Al2ScCON (R-3m, #166), hole transport by HSE06 + SOC => 300 K Seebeck coefficient when doped to 1e+18 carriers per cubic centimeter 517 uV/K, 300 K Seebeck coefficient when doped to 1e+19 carriers per cubic centimeter 319 uV/K, 300 K Seebeck coefficient when doped to 1e+20 carriers per cubic centimeter 126 uV/K, 300 K Seebeck coefficient when doped to 1e+21 carriers per cubic centimeter 15 uV/K
KLiBeF4 (P63), holes by r²SCAN + SOC (remark: The holes are so heavy that they may hop rather than move in bands, which the calculation assumes) => 300 K Seebeck coefficient when doped to 1e+18 carriers per cubic centimeter 826 uV/K, 300 K Seebeck coefficient when doped to 1e+19 carriers per cubic centimeter 628 uV/K, 300 K Seebeck coefficient when doped to 1e+20 carriers per cubic centimeter 429 uV/K, 300 K Seebeck coefficient when doped to 1e+21 carriers per cubic centimeter 231 uV/K
CuNb13O33 (C2/m), holes by r²SCAN + SOC (remark: The undoped crystal's own electrons and holes change the coefficient by 10 μV/K or more up to 10¹⁹ per cm³ at 900 K, and the second set's often at heavier doping and lower temperature too. Those values, of which some even have their sign reversed, hang on the gap, and on giving electrons and holes the same relaxation time. r2SCAN usually makes a gap too narrow. HSE06 gives these bands a gap of 1.96 eV; The holes are so heavy that they may hop rather than move in bands, which the calculation assumes) => 300 K Seebeck coefficient when doped to 1e+18 carriers per cubic centimeter 630 uV/K, 300 K Seebeck coefficient when doped to 1e+19 carriers per cubic centimeter 432 uV/K, 300 K Seebeck coefficient when doped to 1e+20 carriers per cubic centimeter 229 uV/K, 300 K Seebeck coefficient when doped to 1e+21 carriers per cubic centimeter 20 uV/K
PdLa2S3 (C2/c, #15), hole transport by r²SCAN + SOC => 300 K Seebeck coefficient when doped to 1e+18 carriers per cubic centimeter 596 uV/K, 300 K Seebeck coefficient when doped to 1e+19 carriers per cubic centimeter 399 uV/K, 300 K Seebeck coefficient when doped to 1e+20 carriers per cubic centimeter 207 uV/K, 300 K Seebeck coefficient when doped to 1e+21 carriers per cubic centimeter 42 uV/K
Bi2Te3 (Fmm2, #42), hole transport by r²SCAN + SOC (remark: The undoped crystal's own electrons and holes change the coefficient by 10 μV/K or more up to 10¹⁹ per cm³ at 300 K, up to 10²⁰ at 600 K and up to 10²⁰ at 900 K, and the second set's often at heavier doping and lower temperature too. Those values, of which some even have their sign reversed, hang on the gap, and on giving electrons and holes the same relaxation time. r2SCAN usually makes a gap too narrow. HSE06 gives these bands a gap of 0.18 eV) => 300 K Seebeck coefficient when doped to 1e+18 carriers per cubic centimeter 40 uV/K, 300 K Seebeck coefficient when doped to 1e+19 carriers per cubic centimeter 330 uV/K, 300 K Seebeck coefficient when doped to 1e+20 carriers per cubic centimeter 178 uV/K, 300 K Seebeck coefficient when doped to 1e+21 carriers per cubic centimeter 47 uV/K
andalusite-type Al2GeO5, n-type conduction by HSE06 + SOC => 300 K Seebeck coefficient when doped to 1e+18 carriers per cubic centimeter -381 uV/K, 300 K Seebeck coefficient when doped to 1e+19 carriers per cubic centimeter -192 uV/K, 300 K Seebeck coefficient when doped to 1e+20 carriers per cubic centimeter -58 uV/K
SnRh (P2_13, #198), hole transport by HSE06 + SOC => 300 K Seebeck coefficient when doped to 1e+18 carriers per cubic centimeter 33 uV/K, 300 K Seebeck coefficient when doped to 1e+19 carriers per cubic centimeter 33 uV/K, 300 K Seebeck coefficient when doped to 1e+20 carriers per cubic centimeter 33 uV/K, 300 K Seebeck coefficient when doped to 1e+21 carriers per cubic centimeter 29 uV/K
TiK2F6 (P-3m1, #164), n-type conduction by HSE06 + SOC (remark: The electrons are so heavy that they may hop rather than move in bands, which the calculation assumes) => 300 K Seebeck coefficient when doped to 1e+18 carriers per cubic centimeter -885 uV/K, 300 K Seebeck coefficient when doped to 1e+19 carriers per cubic centimeter -687 uV/K, 300 K Seebeck coefficient when doped to 1e+20 carriers per cubic centimeter -489 uV/K, 300 K Seebeck coefficient when doped to 1e+21 carriers per cubic centimeter -291 uV/K
MnRbO4 (Pnma, #62), hole transport by r²SCAN + SOC (remark: The holes are so heavy that they may hop rather than move in bands, which the calculation assumes) => 300 K Seebeck coefficient when doped to 1e+18 carriers per cubic centimeter 752 uV/K, 300 K Seebeck coefficient when doped to 1e+19 carriers per cubic centimeter 554 uV/K, 300 K Seebeck coefficient when doped to 1e+20 carriers per cubic centimeter 356 uV/K, 300 K Seebeck coefficient when doped to 1e+21 carriers per cubic centimeter 162 uV/K
Zr2O(AsO4)2 (C2/m), electrons by HSE06 + SOC => 300 K Seebeck coefficient when doped to 1e+18 carriers per cubic centimeter -740 uV/K, 300 K Seebeck coefficient when doped to 1e+19 carriers per cubic centimeter -542 uV/K, 300 K Seebeck coefficient when doped to 1e+20 carriers per cubic centimeter -345 uV/K, 300 K Seebeck coefficient when doped to 1e+21 carriers per cubic centimeter -159 uV/K
t-VLaO4, n-type conduction by r²SCAN + SOC => 300 K Seebeck coefficient when doped to 1e+18 carriers per cubic centimeter -523 uV/K, 300 K Seebeck coefficient when doped to 1e+19 carriers per cubic centimeter -326 uV/K, 300 K Seebeck coefficient when doped to 1e+20 carriers per cubic centimeter -146 uV/K, 300 K Seebeck coefficient when doped to 1e+21 carriers per cubic centimeter -40 uV/K
C10H10LiNO3 (C2), electrons by HSE06 + SOC => 300 K Seebeck coefficient when doped to 1e+18 carriers per cubic centimeter -728 uV/K, 300 K Seebeck coefficient when doped to 1e+19 carriers per cubic centimeter -530 uV/K, 300 K Seebeck coefficient when doped to 1e+20 carriers per cubic centimeter -330 uV/K, 300 K Seebeck coefficient when doped to 1e+21 carriers per cubic centimeter -121 uV/K
KBO2 (R-3c, #167), n-type conduction by r²SCAN + SOC => 300 K Seebeck coefficient when doped to 1e+18 carriers per cubic centimeter -426 uV/K, 300 K Seebeck coefficient when doped to 1e+19 carriers per cubic centimeter -233 uV/K, 300 K Seebeck coefficient when doped to 1e+20 carriers per cubic centimeter -80 uV/K
IrP2 (P21/c), electrons by r²SCAN + SOC (remark: The undoped crystal's own electrons and holes change the coefficient by 10 μV/K or more up to 10¹⁸ per cm³ at 600 K and up to 10¹⁹ at 900 K, and the second set's often at heavier doping and lower temperature too. Those values, of which some even have their sign reversed, hang on the gap, and on giving electrons and holes the same relaxation time. r2SCAN usually makes a gap too narrow. HSE06 gives these bands a gap of 1.17 eV) => 300 K Seebeck coefficient when doped to 1e+18 carriers per cubic centimeter -481 uV/K, 300 K Seebeck coefficient when doped to 1e+19 carriers per cubic centimeter -286 uV/K, 300 K Seebeck coefficient when doped to 1e+20 carriers per cubic centimeter -115 uV/K, 300 K Seebeck coefficient when doped to 1e+21 carriers per cubic centimeter -32 uV/K
BiCa2SbO6 (R3, #146), hole transport by HSE06 + SOC => 300 K Seebeck coefficient when doped to 1e+18 carriers per cubic centimeter 693 uV/K, 300 K Seebeck coefficient when doped to 1e+19 carriers per cubic centimeter 495 uV/K, 300 K Seebeck coefficient when doped to 1e+20 carriers per cubic centimeter 299 uV/K, 300 K Seebeck coefficient when doped to 1e+21 carriers per cubic centimeter 116 uV/K
PtCs2Cl4 (P4/mmm, #123), n-type conduction by r²SCAN + SOC => 300 K Seebeck coefficient when doped to 1e+18 carriers per cubic centimeter -603 uV/K, 300 K Seebeck coefficient when doped to 1e+19 carriers per cubic centimeter -405 uV/K, 300 K Seebeck coefficient when doped to 1e+20 carriers per cubic centimeter -214 uV/K, 300 K Seebeck coefficient when doped to 1e+21 carriers per cubic centimeter -51 uV/K